When MgZnO₂, Pmc2₁ phase, with 12.5% of Zn replaced by Hf (2.6 × 10^21 cm^-3) (ordered alloy, neutral dopants in a periodic supercell, undoped r2SCAN lattice parameters) is calculated with DFT (r2SCAN) (remark: not checked against measurements; the host is distorted throughout the cell), the mean linear lattice strain if the cell were freed is 1.113 %, the lattice strain along a if the cell were freed is 0.105 %, the lattice strain along b if the cell were freed is 0.110 %, the lattice strain along c if the cell were freed is 3.123 %, the linear lattice strain per dopant density is 4.20 Å³ and the computed change in the band gap from the dopants' lattice strain alone is -0.144 eV.

We ran RPBE at r2SCAN's lattice on the Li interstitial in ZnO (charge +1, C3v symmetry, atom: the defect's Li, with 3 O and 6 Zn as neighbours) and found that its single-atom (Einstein) wavenumber (stiffest axis, with all other atoms held) is 490 cm-1.

When the complex formed by substitutional Se and substitutional B in Si (ground-state structure at each charge state q) is calculated with hybrid DFT (HSE06), the change in formation energy at a hydrostatic volume change of -1.5% (charge 0) is -115 meV, the change in formation energy at a hydrostatic volume change of +1.5% (charge 0) is 104 meV, the change in formation energy at -2% biaxial strain in the (001) plane in the most favourable orientation (charge 0) is -225 meV, the change in formation energy at +2% biaxial strain in the (001) plane in the most favourable orientation (charge 0) is 141 meV, the change in formation energy at -1% strain under uniaxial stress along [110] in the most favourable orientation (charge 0) is -59 meV and the change in formation energy at +1% strain under uniaxial stress along [110] in the most favourable orientation (charge 0) is 24 meV.

We ran r2SCAN ΔSCF on r2SCAN+rVV10 geometries on a Cl atom (in Cl4Ta; bonded to Ta) of the adsorbed product of the step O-H* + TaCl5 → O-TaCl4* + HCl on α-cristobalite SiO2(101) with 4.9 single silanols per nm² (coverage 0.61 per nm²) (remark: not checked against measurements; the product may have lower forms) and found that its core-level Cl 2p3/2 binding-energy shift (relative to Cl bonded to Ta in gaseous TaCl5, a mean over 5 such atoms) is -0.58 eV, its initial-state part of the Cl 2p3/2 shift (relative to Cl bonded to Ta in gaseous TaCl5, a mean over 5 such atoms) is 0.02 eV and its final-state (screening) part of the Cl 2p3/2 shift (relative to Cl bonded to Ta in gaseous TaCl5, a mean over 5 such atoms) is -0.60 eV.

We ran hybrid DFT (HSE06) on the complex formed by a Li atom occupying a Ga lattice site and a Be atom occupying a Ga lattice site in β-Ga₂O₃ in #12 (ground-state structure at each charge state q) (remark: not checked against measurements) and found that its lowest principal value of the elastic dipole (positive if it expands the crystal) (charge -1, Fermi level at the valence band top) is -0.9 eV, its middle principal value of the elastic dipole (positive if it expands the crystal) (charge -1, Fermi level at the valence band top) is 0.6 eV and its highest principal value of the elastic dipole (positive if it expands the crystal) (charge -1, Fermi level at the valence band top) is 2.7 eV.

When a C atom (bonded to 3 C and Ru) of intact adsorbed Ru(EtCp)2 on bare Ge(100) in the p(2×2) buckled-dimer reconstruction (at a coverage of 0.78/nm²) is calculated with r2SCAN ΔSCF on r2SCAN+rVV10 geometries (remark: not checked against measurements; partly dissociated, with a bond stretched by over 18%; less sure, as electrons probably drifted into a level that the hole pulls down), the core-level C 1s binding-energy shift (relative to C bonded to 3 C and Ru in gaseous Ru(EtCp)2) is 0.08 eV and the final-state (screening) part of the C 1s shift (relative to C bonded to 3 C and Ru in gaseous Ru(EtCp)2) is -1.78 eV.

We ran rev-vdW-DF2//r2SCAN+rVV10 on the reaction HBr(g) → Br(surface) + 1/2 H2(g) on initially bare W(110), after adsorbing 10.6 Br per nm² (0.85 nm² cell) (remark: r2SCAN+rVV10 missed its lab check) and found that its mean reaction energy (from zero up to this coverage) is -1.50 eV.

When an O atom (bonded to 2 In and 2 Ga; 3.92 Å from the defect) at interstitial H (charge -1; as a hydroxyl; nearest metals Ga at 2.4 Å, In at 2.8 Å, Ga at 2.9 Å, Ga at 3.1 Å and Ga at 3.4 Å) in indium gallium oxide (amorphous, 1 In per 2 Ga) is calculated with DFT (r2SCAN) (remark: not checked against measurements; a learned potential made the glass; metals trap two of the electrons, and in HSE06 such forms are almost never as stable as charge +1; without the cell's charged background, about 0.2 eV higher per unit of positive charge; with the core hole its sign may differ), the initial-state O 1s binding-energy shift (relative to its element's mean in the defect-free film) is 0.37 eV and the initial-state O 1s binding-energy shift (relative to the same atom without the defect) is 0.06 eV.